DFT results

| Formula | Symmetry | Case | Functional | Result |
|---|---|---|---|---|
| half-Heusler ZrIrSb | - | (001) in-plane biaxial strain of -1.2% | LDA | E_strained − E_unstrained 5.329 meV/atom; average in-plane normal stress (+ tensile, − compressive) -3.427 GPa |
| Zn8SeTe7 | P3m1, #156 | (10-10) in-plane biaxial strain of -2% | r2SCAN | E_strained − E_unstrained 6.992 meV/atom; average in-plane normal stress (+ tensile, − compressive) -2.047 GPa |
| Si2CGe | I-42d, #122 | (001) in-plane biaxial strain of -2.25% | GFN1-xTB (tight binding) | E_strained − E_unstrained 9.434 meV/atom; average in-plane normal stress (+ tensile, − compressive) -4.255 GPa |
| AlB4N5 | I-4m2 | -2% uniaxial strain along [110] | r2SCAN | E_strained − E_unstrained 4.672 meV/atom; applied uniaxial stress (σ > 0 for tension) -10.66 GPa |
| MgPb3SnS5 | R3m | -1.2% uniaxial strain along [0001] | r²SCAN+SOC | E_strained − E_unstrained 0.733 meV/atom; applied uniaxial stress (σ > 0 for tension) -0.790 GPa |
| MgZn3O4 | P3m1, #156 | +0.75% strain applied along the [0001] axis | r2SCAN | E_strained − E_unstrained 0.268 meV/atom; applied uniaxial stress (σ > 0 for tension) 0.974 GPa |
| InGa5Sb6 | P3m1, #156 | (10-10) in-plane biaxial strain of -1% | r2SCAN | E_strained − E_unstrained 2.145 meV/atom; average in-plane normal stress (+ tensile, − compressive) -1.162 GPa |
| DyIrSi3 | I4mm | -1% uniaxial strain along [100] | PET-OMat-S (machine-learned potential) | E_strained − E_unstrained 0.656 meV/atom; applied uniaxial stress (σ > 0 for tension) -1.124 GPa |
| Ga3P2Sb | I-4m2, #119 | (001) in-plane biaxial strain of +0.8% | PET-OMat-S (machine-learned potential) | E_strained − E_unstrained 0.934 meV/atom; average in-plane normal stress (+ tensile, − compressive) 0.776 GPa |
| RbLiGa2S4 | I-4, #82 | (100) in-plane biaxial strain of +3% | PBEsol | E_strained − E_unstrained 6.495 meV/atom; average in-plane normal stress (+ tensile, − compressive) 1.436 GPa |
| LiLa2CuO2S2 | P-4m2, #115 | (100) in-plane biaxial strain of -0.8% | r2SCAN | E_strained − E_unstrained 1.139 meV/atom; average in-plane normal stress (+ tensile, − compressive) -1.349 GPa |
| MgCd3S4 | P3m1, #156 | +1.5% strain applied along the [0001] axis | PBEsol+D3(BJ) | E_strained − E_unstrained 0.878 meV/atom; applied uniaxial stress (σ > 0 for tension) 0.859 GPa |
| Ga3AlPAs3 | P3m1, #156 | (0001) in-plane biaxial strain of +2% | AM05 | E_strained − E_unstrained 8.606 meV/atom; average in-plane normal stress (+ tensile, − compressive) 3.132 GPa |
| In2Ga3P2As3 | Imm2 | +2% biaxial strain in the (001) plane, other dimensions held | r2SCAN | E_strained − E_unstrained 8.991 meV/atom; average in-plane normal stress (+ tensile, − compressive) 2.882 GPa |
| GeSi7 | P-4m2, #115 | -4.5% strain applied along the [001] axis | r²SCAN+rVV10 | E_strained − E_unstrained 16.22 meV/atom; applied uniaxial stress (σ > 0 for tension) -5.480 GPa |
| Mg2Al2S3Te2 | P-3m1, #164 | (0001) in-plane biaxial strain of -1.6% | optB86b-vdW | E_strained − E_unstrained 4.496 meV/atom; average in-plane normal stress (+ tensile, − compressive) -1.883 GPa |